First-principles data

tetragonal AgPt8 (I4/mmm, #139); DFT (r2SCAN); formation energy: 0.03 eV/atom
orthorhombic Ga4Ni2ScLu (Amm2, #38); AM05 (remark: doubtful: it includes the strain energy of another functional's geometry); formation energy: -0.69 eV/atom
tetragonal Mg2SnCd2Se5 (I4mm, #107); DFT (PBEsol); formation energy: -0.75 eV/atom
tetragonal Cu5Ni4 (I4/mmm, #139); DFT (r2SCAN); formation energy: 0.05 eV/atom